DFT results

compound, system, theory, remark, result
SiGe (space group F-43m) doped with N to 1.5×10²¹ cm⁻³ (6.25% substitution of Ge), "ordered alloy, periodic array of neutral dopants, at the undoped r2SCAN lattice, site symmetry 3m, no spin-orbit coupling", TASK on r2SCAN geometries, "not checked against measurements; another form is close in energy, and other methods may prefer it", shift of the valence band edge on doping (aligned at the host's cores) -0.113 eV; spectral weight kept by the valence band edge 78 %; share of the valence band edge on N 2.9 %; spin splitting of the valence band edge (minority minus majority) -0.043 eV
β-Si3N4(0001) with 6.0 NH2 and 6.0 NH per nm², "N atom (in C6H19HfN4; bonded to H, N and Hf; accepting an H bond from N) of the adsorbed product of the step N-Hf(NEtMe)3* + N2H4 → N-Hf(NEtMe)2(NHNH2)* + HNEtMe (earlier: Hf(NEtMe)4 binds at N-H and loses NEtMe as HNEtMe), coverage 0.67 per nm²", HSE06 ΔSCF on r2SCAN+rVV10 geometries, not checked against measurements; the product may have lower forms, core-level N 1s binding-energy shift (relative to N bonded to 2 H and N in gaseous N2H4) -3.88 eV
aqueous-phase hydrolysis of the Nb-O linkage by water in the NbO(OH)2-ONbO(OH)2 cluster representing Nb2O5, "3 further explicit waters, in pure water, hydrolysis", B3LYP-D4/C-PCM, "this method missed its lab check; the metal has fewer neighbors than in many solids, so may react far more easily than its film; the metal may hold too few waters; ωB97M-V's barriers on metals are below measured ones; forms with a further bridge, which can be much lower, were left out", Gibbs energy rise at 25 °C (between the two points that set ωB97M-V's barrier) 42.8 kJ/mol
monoclinic zirconium dioxide, "Rh dopant on a Zr site, net spin 1 μB at charge -4 and 0 μB at charge -5, in a metastable form at charge -4", r2SCAN meta-GGA, "one charge is never the lowest (negative U); it has rearranged away from the named sites; a lower electronic state was found; one vibration describes it poorly; the carrier changes its orbital on the way; such barriers missed their lab check, and real ones can be far lower", classical capture barrier from the configuration-coordinate curves (electron capture at charge -4) 0.21 eV; Marcus capture barrier (electron capture at charge -4) 0.13 eV
splitting of SiHN(CH3)2* into N(CH3)2* and SiH* on the NiSi2(111) surface with silicon as the outermost layer, -, RPBE//rev-vdW-DF2, not checked against measurements, reaction energy (each species adsorbed separately) -0.12 eV
CdI2-type hafnium disulphide, O dopant on a S site, HSE06 hybrid DFT, -, only stable charge 0.00 e
H3O⁺-mediated Ge–O bond hydrolysis in GeH2(SiH3)–OH (SiGe cluster model) in aqueous solution, "3 further explicit waters, etchant at 1 mol/L, associative path", DLPNO-CCSD(T)/CBS//B3LYP-D4 plus ωB97M-V/SMD solvation, this method missed its lab check; the change with temperature is unreliable, "log10 of the Eyring rate per bond in s⁻¹ (80 °C, 1 mol/L of etchant) 5.7; log10 of the Eyring rate per bond in s⁻¹ (160 °C, 1 mol/L of etchant) 5.3"
an adlayer of atomic F on Pt(111), 1.29 nm² cell, harmonic free energies on RPBE//rev-vdW-DF2, "rough, and ignores reactions", "equilibrium coverage (200 °C, under 10 Pa of F2) 14.8 per nm²; equilibrium coverage (300 °C, under 10 Pa of F2) 14.8 per nm²; equilibrium coverage (400 °C, under 10 Pa of F2) 14.8 per nm²"